DFT results

Calculations on a C atom (in C8H17Cu2N2; bonded to 3 H and C; C-C 1.53 Å; one of 4 alike) of the adsorbed product of the step O-H* + [Cu(iPr-amd)]2 → O-Cu2(iPr-amd)* + HiPr-amd (iPr-amd = N,N'-diisopropylacetamidinato) on hydroxylated α-Al2O3(0001), with 15.3 bridging OH per nm² (coverage 0.73 per nm²) with r2SCAN on r2SCAN+rVV10 geometries (remark: the product may have lower forms) yield a C Bader charge (ground state) of -0.03 e, a q_Bader(C) with the core hole (hole charge included) of -1.13 e, a ΔN_Bader of the adsorbate (core-hole state minus ground state, overestimates charge transfer) of 0.11 and a spread of the C 1s initial-state shifts across like atoms (highest minus lowest) of 0.16 eV.

With r2SCAN on r2SCAN+rVV10 geometries, we obtain for a C atom (in C8H13Pt; bonded to 3 H and C) of the adsorbed product of the step Pt(MeCp)Me3 → Pt(MeCp)Me2* + Me* on clean Al(111) (0.91 nm⁻² coverage) (remark: the product may have lower forms; the hole is probably overscreened in this small cell; a charge-transfer final state, so the main line may lie higher) a q_Bader(C) with the core hole (hole charge included) of -1.12 e and a ΔN_Bader of the adsorbate (core-hole state minus ground state, overestimates charge transfer) of 0.46.

With r2SCAN on r2SCAN+rVV10 geometries, we obtain for a C atom (bonded to 2 H, C and P) of intact adsorbed BuPO3H2 on (-111)-oriented monoclinic ZrO2 after surface hydroxylation (4.5 × 10¹⁴ OH/cm² in bridging sites) (0.75 nm⁻² coverage) (remark: at best metastable, as a reacted form is lower) a C Bader charge (ground state) of -0.62 e, a q_Bader(C) with the core hole (hole charge included) of -1.39 e and a ΔN_Bader of the adsorbate (core-hole state minus ground state, overestimates charge transfer) of 0.11.

With r2SCAN on r2SCAN+rVV10 geometries, we obtain for a C atom (in C2H5; bonded to 2 H and C, and to 3 Cu of the surface) of the adsorbed product of the step ZnEt* → Zn* + Et* (earlier: ZnEt2 dissociates at its bond to Et) on clean Cu(111) (1.14 nm⁻² coverage) (remark: the product may have lower forms) a C Bader charge (ground state) of -0.34 e, a q_Bader(C) with the core hole (hole charge included) of -1.12 e and a ΔN_Bader of the adsorbate (core-hole state minus ground state, overestimates charge transfer) of 0.72.

Calculations on a C atom (bonded to 2 H and 2 C) of intact adsorbed Si(nPr)(OMe)3 on Ru(0001)-p(2×2)-O (θ = 1/4, hcp sites) (0.57 nm⁻² coverage) with r2SCAN on r2SCAN+rVV10 geometries yield a C Bader charge (ground state) of 0.02 e, a q_Bader(C) with the core hole (hole charge included) of -1.06 e and a ΔN_Bader of the adsorbate (core-hole state minus ground state, overestimates charge transfer) of 0.25.

With r2SCAN on r2SCAN+rVV10 geometries, we obtain for a C atom (in C2H5; bonded to 3 H and C) of the adsorbed product of the step GaEt3 → GaEt2* + Et* on bare TiN(100) (coverage 0.86 per nm²) (remark: the product may have lower forms) a C Bader charge (ground state) of 0.04 e, a q_Bader(C) with the core hole (hole charge included) of -1.11 e and a ΔN_Bader of the adsorbate (core-hole state minus ground state, overestimates charge transfer) of 0.51.

With r2SCAN on r2SCAN+rVV10 geometries, we obtain for a C atom (bonded to 3 H and Si; one of 3 alike) of intact adsorbed SiMe3(NMe2) on GaN(10-10) (clean surface) (1.01 nm⁻² coverage) (remark: at best metastable, as a reacted form is lower) a C Bader charge (ground state) of -0.82 e, a q_Bader(C) with the core hole (hole charge included) of -1.43 e, a ΔN_Bader of the adsorbate (core-hole state minus ground state, overestimates charge transfer) of 0.13 and a spread of the C 1s initial-state shifts across like atoms (highest minus lowest) of 0.36 eV.

Calculations on a C atom (in C4F6; bonded to 2 F and C) of reacted hexafluorobutadiene (inserted into a surface Ge-Si bond) on (100) surface of Si0.5Ge0.5 with each dimer capped by OH at silicon and H at germanium, the groups alternating sides along the row (0.82 nm⁻² coverage) with r2SCAN on r2SCAN+rVV10 geometries (remark: one random arrangement of the alloy; other products may be lower) yield a C Bader charge (ground state) of 1.06 e.

Calculations on a C atom (in CH3; bonded to 3 H, and to 3 Co of the surface) of the adsorbed product of the step NMe2* → NMe* + CH3* (earlier: NMe2 is adsorbed alone) on clean Co(0001) (1.19 nm⁻² coverage) with r2SCAN on r2SCAN+rVV10 geometries (remark: the product may have lower forms) yield a C Bader charge (ground state) of -0.52 e, a q_Bader(C) with the core hole (hole charge included) of -1.23 e and a ΔN_Bader of the adsorbate (core-hole state minus ground state, overestimates charge transfer) of 0.64.

With r2SCAN on r2SCAN+rVV10 geometries, we obtain for a C atom (bonded to 2 C and N) of intact adsorbed aniline on Cu2O(111) (clean surface) (0.81 nm⁻² coverage) (remark: another termination may be more stable; the surface is metastable, as it has a lower form; includes a rearrangement of the slab; less sure, as electrons probably drifted into a level that the hole pulls down) a q_Bader(C) with the core hole (hole charge included) of -0.89 e and a ΔN_Bader of the adsorbate (core-hole state minus ground state, overestimates charge transfer) of 0.25.

Calculations on a C atom (bonded to 3 H and C; one of 6 alike) of intact adsorbed Mo(NtBu)2(NMe2)2 on amorphous SiO2 surface with F at an areal density of 4.1 atoms/nm² (0.69 nm⁻² coverage) with r2SCAN on r2SCAN+rVV10 geometries (remark: one small patch, and a learned potential made the glass; the surface is metastable, as it has a lower form) yield a C Bader charge (ground state) of 0.02 e, a q_Bader(C) with the core hole (hole charge included) of -1.08 e, a ΔN_Bader of the adsorbate (core-hole state minus ground state, overestimates charge transfer) of 0.04 and a spread of the C 1s initial-state shifts across like atoms (highest minus lowest) of 0.40 eV.

Calculations on an added C atom (bonded to 6 Ti at 2.05 to 2.10 Å; 1.1 Å into the electrode from the electrode's outer plane that the polarization points towards) at C on N's site (1.1 Å into the electrode from the electrode's outer plane that the polarization points towards) in a stack of o-Hf0.5Zr0.5O2 layer with TiN(111) contacts on both sides and a surplus of 5.6 O atoms per nm² with r2SCAN (remark: one small model of the interface; the oxide has a head-to-head domain wall) yield a C Bader charge (ground state) of -2.06 e.

Calculations on diffusion of interstitial C in zirconium (Zr) (#194) (rate-limiting transition state for 3D diffusion, C adjacent to 5 Zr) with r2SCAN yield a Bader charge on C of -1.99 e and a QTAIM atomic basin volume of C of 15.1 Å^3.

With r2SCAN on r2SCAN+rVV10 geometries, we obtain for a C atom (bonded to O and 2 C, and to O of the surface) of intact adsorbed hexafluoroacetylacetone (enol) on MgO(100) (clean surface) (0.71 nm⁻² coverage) (remark: at best metastable, as a reacted form is lower; a bond of the surface opens) a C Bader charge (ground state) of 1.09 e, a q_Bader(C) with the core hole (hole charge included) of -0.05 e and a ΔN_Bader of the adsorbate (core-hole state minus ground state, overestimates charge transfer) of 0.56.

With r2SCAN on r2SCAN+rVV10 geometries, we obtain for a C atom (bonded to 3 H and Si; one of 2 alike) of intact adsorbed SiMe2Cl2 on (2×2)-O_fcc/Ir(111) at θ_O = 0.25 (0.98 nm⁻² coverage) (remark: at best metastable, as a reacted form is lower) a C Bader charge (ground state) of -0.78 e, a q_Bader(C) with the core hole (hole charge included) of -1.45 e and a ΔN_Bader of the adsorbate (core-hole state minus ground state, overestimates charge transfer) of 0.25.